Relaxed structures from a DFT study of a Ga vacancy near the interface of Si3N4 on the polar faces of Al0.25Ga0.75N

They can include metastable forms and reference structures, such as a clean host or a free molecule. Learned potentials proposed many of the starting structures, and made any amorphous part.

A periodic cell (Al40Ga109H42N292Si100, charge +4, net moment 1 μB), relaxed in HSE06:
583
Lattice="11.0371 11.4701 0 -11.9201 11.4701 0 -0.3003 -0.2072 23.7841" pbc="T T T"
H -4.198 10.303 0.016
H 7.295 10.321 0.03
N 0.037 6.624 0.535
N -1.724 12.67 0.468
N 9.755 12.667 0.482
N -0.405 18.099 0.541
N -2.304 4.399 0.681
N -2.748 15.875 0.675
N 0.748 3.516 0.84
N 2.12 8.892 0.837
N -0.918 9.674 0.817
N -7.174 11.075 0.767
N 4.308 11.073 0.769
N -4.93 13.447 0.807
N 6.554 13.444 0.826
N -8.09 14.183 0.83
N 3.392 14.18 0.829
N 0.311 14.988 0.831
N -5.833 16.495 0.762
N 5.65 16.49 0.764
N 1.685 20.368 0.844
N -3.174 7.362 0.917
N -6.231 8.036 0.909
N 5.243 8.038 0.918
N -3.612 18.841 0.948
N -1.36 21.144 0.857
N 3.094 5.798 0.98
N -4.011 10.414 1.001
N 7.47 10.418 1.019
N -10.286 11.887 0.991
N 1.195 11.879 0.959
N 2.664 17.267 0.979
Ga -3.174 13.955 1.223
Ga 8.308 13.964 1.242
Ga -1.34 7.851 1.321
Al -2.229 10.961 1.301
Al 9.246 10.976 1.315
Al -0.039 13.14 1.341
Ga 1.356 18.515 1.342
Ga -1.777 19.317 1.335
Al 0.396 1.68 1.359
Ga -0.528 4.869 1.391
Ga -3.642 5.564 1.438
Al 4.759 6.263 1.445
Ga 1.779 7.045 1.366
Al 0.833 10.18 1.408
Ga -5.381 11.736 1.411
Ga 6.09 11.739 1.424
Ga -8.549 12.363 1.424
Ga 2.922 12.358 1.422
Ga -6.238 14.656 1.383
Ga 5.244 14.659 1.39
Ga 2.138 15.55 1.446
Ga -0.97 16.327 1.373
Ga -4.093 17.029 1.425
Al 4.334 17.733 1.445
Al 0.404 21.655 1.419
Ga 2.571 4.084 1.452
Ga -4.485 8.623 1.535
Ga 6.976 8.635 1.54
Ga -7.566 9.327 1.48
Ga 3.891 9.327 1.483
N -2.254 10.928 3.225
N -3.13 13.975 3.246
N 0.342 1.745 3.289
N -0.518 4.834 3.311
N -1.378 7.83 3.287
N 0.853 10.065 3.32
N 9.221 10.93 3.254
N -0.089 13.215 3.264
N 8.354 13.967 3.273
N -0.958 16.297 3.3
N 0.423 21.536 3.342
N 2.566 4.038 3.407
N -3.648 5.532 3.366
N -6.642 6.32 3.372
N 4.821 6.321 3.374
N 1.724 7.103 3.369
N -4.525 8.603 3.447
N -7.573 9.313 3.412
N 3.886 9.314 3.415
N -5.393 11.664 3.366
N 6.085 11.662 3.387
N -8.422 12.416 3.38
N 3.05 12.416 3.376
N -6.266 14.78 3.352
N 5.219 14.782 3.357
N 2.133 15.511 3.401
N -4.103 16.999 3.366
N 1.303 18.573 3.364
N -1.823 19.301 3.356
N 6.936 8.613 3.467
Ga -2.276 4.275 3.949
Al 3.028 5.817 3.898
Ga -0.938 9.635 3.915
Ga -10.227 11.926 3.887
Ga 1.241 11.902 3.891
Ga -1.826 12.696 3.924
Ga -4.926 13.471 3.904
Ga 6.554 13.478 3.917
Ga 0.369 14.964 3.944
Ga -2.722 15.733 3.927
Al 2.619 17.281 3.888
Ga -0.436 18.033 3.923
Ga -3.64 18.787 3.924
Ga -1.367 21.144 3.884
Ga 0.795 3.514 3.962
Ga -0.041 6.597 3.984
Ga -3.145 7.329 3.965
Al -6.251 8.07 4
Al 5.188 8.069 3.999
Al 2.124 8.843 3.982
Ga -4.023 10.424 3.954
Ga 7.449 10.435 3.973
Ga -7.129 11.136 4.022
Ga 4.333 11.133 4.022
Ga 9.651 12.703 3.966
Ga -8.023 14.216 3.977
Ga 3.464 14.211 3.975
Al -5.852 16.508 3.958
Al 5.655 16.513 3.964
Al 1.719 20.313 3.971
N 2.986 5.825 5.84
N 2.567 17.296 5.835
N 0.764 3.517 5.928
N -2.227 4.268 5.909
N -0.04 6.537 5.94
N -3.141 7.34 5.907
N -6.277 8.116 5.886
N 5.171 8.116 5.888
N -9.295 8.831 5.879
N 2.148 8.838 5.888
N -0.951 9.638 5.872
N -4.057 10.444 5.913
N -10.228 11.922 5.879
N 1.247 11.917 5.876
N -1.828 12.686 5.884
N -4.936 13.418 5.891
N 6.547 13.415 5.904
N -8.035 14.206 5.929
N 3.454 14.208 5.925
N 0.334 15 5.911
N -2.673 15.76 5.893
N -5.829 16.498 5.851
N 5.672 16.496 5.854
N -0.456 18.003 5.949
N -3.61 18.812 5.938
N -1.371 21.099 5.923
N 7.436 10.441 5.962
N -7.112 11.119 5.985
N 4.362 11.117 5.981
N 9.651 12.636 5.958
Ga -1.808 19.293 6.107
Ga 2.557 4.037 6.51
Al -0.5 4.784 6.521
Ga -3.599 5.542 6.487
Ga -6.686 6.306 6.487
Ga 4.748 6.3 6.495
Al 1.707 7.08 6.477
Ga -1.367 7.86 6.522
Ga -4.488 8.631 6.488
Ga 6.927 8.646 6.468
Al -7.559 9.354 6.507
Al 3.863 9.361 6.503
Ga -10.604 10.133 6.479
Ga 0.817 10.134 6.53
Ga -2.271 10.901 6.529
Al -5.369 11.67 6.517
Al 6.086 11.685 6.516
Ga 2.998 12.425 6.545
Ga -0.062 13.185 6.531
Ga -3.165 13.942 6.495
Ga 8.314 13.948 6.518
Ga -6.262 14.702 6.51
Ga 5.226 14.719 6.521
Ga 2.133 15.504 6.496
Al -0.944 16.229 6.489
Ga -4.069 16.977 6.456
Al 1.321 18.555 6.451
Ga 0.387 1.719 6.562
Ga 9.217 10.861 6.587
Ga -8.465 12.423 6.551
N -0.49 4.767 8.423
N -3.644 5.533 8.427
N 1.715 7.081 8.373
N -4.514 8.616 8.436
N 6.86 8.639 8.426
N -7.524 9.313 8.41
N 3.875 9.336 8.399
N -10.374 10.234 8.424
N -5.381 11.677 8.43
N 6.058 11.694 8.427
N -3.169 13.971 8.444
N -0.943 16.241 8.397
N -4.127 16.977 8.404
N 1.331 18.568 8.36
N -2.722 2.454 8.471
N 2.597 3.989 8.481
N -6.626 6.303 8.458
N 4.81 6.298 8.467
N -1.372 7.899 8.466
N 0.825 10.183 8.507
N -2.273 10.909 8.486
N -8.498 12.458 8.533
N 2.955 12.473 8.514
N -0.04 13.155 8.51
N -6.303 14.723 8.476
N 5.185 14.746 8.487
N 2.164 15.476 8.473
N 0.403 1.669 8.554
N 9.224 10.799 8.686
Ga -2.279 4.298 9.027
Al -5.353 5.017 9.048
Ga -0.049 6.59 9.022
Ga -3.154 7.344 9.008
Al -6.215 8.072 9.014
Al 5.106 8.082 9.018
Ga -2.737 15.751 9.035
Al -5.881 16.448 9.045
Ga 0.835 3.513 9.144
Ga 2.988 5.799 9.088
Ga -9.253 8.834 9.13
Ga 2.108 8.847 9.104
Ga -4.048 10.397 9.079
Ga 7.264 10.406 9.126
Ga -7.151 11.128 9.058
Ga 4.25 11.134 9.061
Ga -1.846 12.689 9.103
Ga -4.944 13.453 9.086
Ga 6.521 13.473 9.1
Al -8.032 14.221 9.092
Al 3.455 14.215 9.096
Ga 0.429 14.913 9.131
Ga 2.667 17.244 9.088
Ga -0.191 17.804 9.085
Ga -4.021 18.712 9.074
Ga -1.379 1.261 9.174
Ga -0.933 9.682 9.185
Al 1.255 11.904 9.158
Al -10.196 11.953 9.191
N -2.091 21.201 9.36
N -1.964 21.218 10.605
N -2.291 4.323 10.948
N -5.351 4.993 10.944
N -0.023 6.627 10.944
N -3.127 7.373 10.915
N -6.23 8.06 10.9
N 5.169 8.078 10.899
N -2.732 15.795 10.946
N -5.809 16.465 10.935
N -0.456 18.138 10.898
N -3.636 18.832 10.874
N 2.948 5.832 11.033
N -4.051 10.412 11.045
N -7.214 11.042 11.01
N 4.199 11.047 11
N -1.865 12.769 11.043
N -8.02 14.245 10.994
N 3.444 14.238 10.995
N 2.52 17.323 11.026
N -1.437 1.334 11.094
N 0.811 3.475 11.145
N -9.25 8.814 11.097
N 2.149 8.798 11.069
N 7.289 10.424 11.053
N -10.264 11.895 11.112
N 1.209 11.92 11.075
N -4.886 13.457 11.057
N 6.574 13.45 11.069
N 0.37 14.978 11.117
N -0.934 9.75 11.204
Ga -0.519 4.865 11.541
Ga -0.968 16.309 11.55
Ga -1.873 19.33 11.468
Al -2.733 2.631 11.595
Ga -3.618 5.629 11.593
Ga -6.677 6.264 11.568
Ga 4.752 6.261 11.566
Ga -1.377 7.892 11.605
Ga -4.462 8.59 11.566
Ga 6.902 8.605 11.58
Al -7.448 9.243 11.609
Al 3.88 9.262 11.61
Ga -5.438 11.643 11.607
Ga 5.904 11.679 11.615
Al -0.108 13.172 11.647
Al -3.14 14.044 11.582
Ga -6.252 14.693 11.646
Ga 5.204 14.706 11.643
Ga -4.092 17.053 11.607
Al 0.332 1.715 11.707
Al 1.652 7.068 11.68
Ga 2.975 12.444 11.713
Ga -8.393 12.488 11.704
Al 1.259 18.557 11.7
Ga 2.589 4.063 11.802
Ga -2.348 11.024 11.759
Ga 8.888 11.184 11.768
Ga 2.164 15.527 11.792
Ga 0.92 10.111 11.875
Ga -10.055 10.257 12.049
H -0.218 12.999 13.223
H 0.239 1.452 13.267
H -8.344 12.54 13.28
H 3.19 12.596 13.283
N -2.554 2.964 13.391
N 5.023 6.098 13.449
N -4.487 8.283 13.449
N 6.961 8.286 13.43
N -5.822 11.522 13.436
N 5.622 11.529 13.444
N -2.973 14.446 13.378
N -1.117 16.721 13.438
N -1.924 19.366 13.363
N -0.685 5.197 13.461
N -3.403 5.779 13.503
N -6.464 6.11 13.457
N 1.388 7.154 13.548
N -1.482 7.814 13.493
N 4.048 8.686 13.547
N -3.81 17.283 13.481
N 0.951 18.677 13.537
N -7.389 8.687 13.554
N 2.952 4.282 13.662
N -6.345 14.61 13.734
N 5.121 14.62 13.737
N 2.505 15.776 13.653
N 1.565 9.836 13.808
N -2.89 11.49 13.799
N 8.553 11.48 13.782
H -0.023 4.532 13.891
Si -2.329 4.582 13.948
H 4.252 9.616 13.947
N -9.807 9.862 13.879
H -5.374 14.867 13.944
H 6.093 14.876 13.943
Si -2.759 16.062 13.938
H -0.448 16.067 13.894
Si -3.072 7.421 14.018
Si 5.473 7.613 14.048
H -7.181 9.616 13.957
Si -3.52 18.936 13.974
Si -0.215 6.841 14.125
Si -5.96 7.608 14.055
Si -0.664 18.371 14.084
Si -7.371 16.125 14.228
Si 4.106 16.134 14.227
H 0.461 2.646 14.326
Si 2.37 8.348 14.32
H 9.306 10.989 14.318
H 0.007 14.146 14.292
Si 1.999 19.798 14.349
H -2.149 10.999 14.355
Si -4.509 11.204 14.494
Si 6.928 11.218 14.498
Si -6.27 12.842 14.499
Si 5.156 12.854 14.493
Si -3.057 13.214 14.565
Si 8.388 13.233 14.588
N 0.56 3.395 15.015
N 0.106 14.903 14.976
Si 2.178 3.916 15.138
Si 0.896 10.616 15.107
Si 1.73 15.396 15.123
Si -10.552 10.628 15.157
N -4.628 12.875 15.158
N 6.821 12.875 15.161
N -10.374 12.293 15.388
N 1.082 12.292 15.371
N -0.807 10.663 15.527
N -1.223 22.128 15.521
N -2.277 4.314 15.608
N -2.706 15.814 15.593
N 5.692 7.667 15.748
N -3.006 7.867 15.716
N -8.534 14.231 15.707
N 2.925 14.231 15.698
N -3.441 19.381 15.669
N -1.37 1.843 15.753
N -5.774 7.662 15.759
N -4.884 10.191 15.787
N 6.574 10.195 15.78
N -7.242 11.963 15.778
N 4.212 11.966 15.782
N -1.802 13.33 15.755
N -0.842 18.307 15.827
N -0.387 6.79 15.869
Si -0.856 3.466 16.037
N -8.65 8.044 16.015
N 2.809 8.054 16.002
Si -1.293 14.949 16.02
N -7.215 16.324 15.95
N 4.25 16.324 15.951
Si -0.089 0.819 16.139
Si -0.536 12.286 16.14
Si 2.572 12.671 16.146
H -2.449 5.092 16.23
Si -8.876 12.675 16.157
H -2.87 16.593 16.217
N 1.498 16.754 16.237
N 1.946 5.264 16.254
Si -4.43 8.603 16.3
Si 7.034 8.611 16.284
Si 4.372 7.942 16.749
N 1.283 10.031 16.739
Si -2.124 19.084 16.738
Si -1.669 7.587 16.758
Si -7.083 7.936 16.764
N -10.187 10.016 16.761
Si -6.195 10.879 16.79
Si 5.259 10.882 16.79
H 5.978 13.562 16.946
Si -7.377 14.836 16.854
Si 4.082 14.833 16.85
Si 0.491 5.757 17.015
H -5.482 13.559 16.95
Si 0.042 17.251 16.988
Si 3.436 5.411 17.062
Si -0.368 10.205 17.148
Si 2.985 16.884 17.06
Si -0.806 21.679 17.157
Si 2.503 9.171 17.448
N -7.229 9.586 17.375
N 4.238 9.587 17.373
N -0.406 4.22 17.474
Si -8.954 9.167 17.468
N -0.848 15.713 17.455
N -6.225 13.85 17.588
N 5.237 13.851 17.587
H -4.665 6.058 17.7
H -5.113 17.53 17.686
N -1.177 8.921 17.791
N -9.323 12.845 17.792
N 2.133 12.85 17.784
N -1.632 20.402 17.784
N -0.142 0.326 17.853
N -2.075 6.434 17.946
N -0.587 11.792 17.855
N -2.525 17.919 17.916
N 4.055 6.718 17.952
N -4.397 8.782 18.01
N 7.087 8.783 17.995
N -5.075 11.605 18.037
N 6.395 11.605 18.03
N 3.61 18.186 17.958
N 3.497 4.022 18.063
N 3.035 15.494 18.057
H -9.873 12.105 18.2
H 1.584 12.109 18.191
N 0.604 6.755 18.442
N 0.155 18.246 18.418
H -3.185 13.634 18.562
H 8.277 13.631 18.587
Si -3.991 17.475 18.64
Si -3.547 6 18.656
Si -4.108 10.373 18.738
Si 7.366 10.377 18.73
Si -9.24 14.217 18.805
Si 2.225 14.215 18.801
Si -1.416 3.901 18.914
Si -1.852 15.376 18.902
N -1.823 2.22 18.973
Si -6.018 12.763 19.02
Si 5.452 12.764 19.016
N -2.257 13.696 18.967
N -3.121 4.437 19.206
Si -0.909 6.522 19.234
N -9.363 8.853 19.189
N 2.107 8.854 19.182
N -3.558 15.916 19.194
Si -1.357 18.002 19.21
Si -1.114 0.697 19.275
N 8.976 10.688 19.348
Si -1.554 12.165 19.273
N -2.5 10.684 19.352
Si -1.37 9.306 19.492
Si -1.818 20.781 19.49
Si -4.975 8.133 19.575
Si 6.501 8.135 19.561
Si 4.273 6.29 19.675
Si 3.832 17.758 19.68
N 1.31 3.04 19.832
Si 1.603 7.274 19.79
N -6.938 11.41 19.812
N 4.538 11.41 19.809
N 0.857 14.512 19.83
Si 1.156 18.745 19.782
N -0.542 4.987 19.938
N -0.983 16.472 19.921
N -8.089 13.769 19.973
N 3.38 13.769 19.968
N -6.495 16.386 20.032
N 4.978 16.384 20.032
N 2.565 5.871 20.127
N -3.981 6.868 20.105
N -6.583 7.935 20.122
N 4.896 7.937 20.116
N 2.114 17.342 20.119
N -4.423 18.341 20.09
N -1.584 7.783 20.173
N -4.837 9.761 20.174
N 6.644 9.76 20.166
N -5.513 13.967 20.229
N 5.958 13.962 20.228
N -2.031 19.254 20.161
Si -4.374 4.064 20.298
Si -4.813 15.541 20.29
N -0.025 9.896 20.441
Si -9.759 10.072 20.427
Si 1.717 10.071 20.422
N -9.779 11.798 20.355
N 1.697 11.798 20.354
N -0.468 21.368 20.432
Si 1.131 4.668 20.473
Si 0.686 16.141 20.467
Si 4.783 9.745 20.65
Si -7.018 14.845 20.615
Si 4.453 14.843 20.613
Si -6.692 9.745 20.654
Si -8.146 12.208 20.653
Si 3.329 12.208 20.651
Si 1.131 1.606 20.906
Si 0.687 13.075 20.905
H -0.824 22.184 20.945
N -0.487 0.94 20.996
H -0.384 10.706 20.961
N -0.931 12.413 20.995
Si -2.788 7.38 21.323
Si -3.234 18.849 21.315
H -0.3 19.701 21.344
N 0.694 7.365 21.402
H 0.148 8.225 21.353
N 0.247 18.842 21.395
N -8.339 9.894 21.52
N 3.141 9.894 21.516
Si -4.215 10.095 21.771
Si 7.261 10.091 21.768
N -4.134 4.327 22.038
N 7.935 11.744 22.022
N -3.547 11.752 22.014
N -4.574 15.806 22.032
N 0.776 4.828 22.188
N -1.936 6.03 22.216
N -3.28 8.746 22.183
N 8.197 8.74 22.187
N 0.328 16.305 22.182
N -2.38 17.506 22.215
N -5.946 10.153 22.257
N 5.533 10.15 22.254
H -4.357 12.309 22.301
H 7.125 12.303 22.308
N -7.853 12.415 22.332
N 3.626 12.413 22.33
N -7.414 15.118 22.269
N 4.064 15.115 22.269
Si -1.667 1.255 22.369
N 1.665 2.294 22.401
N -1.372 3.032 22.387
H -6.025 6.141 22.402
H 5.456 6.149 22.4
Si -2.11 12.726 22.365
N 1.226 13.769 22.395
N -1.814 14.508 22.38
Si -0.17 6.237 22.49
Si -0.617 17.713 22.48
Si -2.523 4.405 22.688
Si -2.964 15.877 22.68
Si -7.426 10.832 22.799
Si 4.052 10.829 22.798
Si -6.161 16.227 22.785
Si 5.319 16.221 22.79
Si 0.366 3.348 22.896
Si -8.501 13.886 22.891
Si 2.979 13.883 22.89
Si -0.074 14.82 22.887
H 1.887 8.67 23.601
H -1.27 9.445 23.579
H 1.452 20.16 23.607
H -1.715 20.912 23.618
H -3.53 7.315 23.691
H -6.496 7.878 23.673
H 4.977 7.883 23.682
H -3.956 18.806 23.72
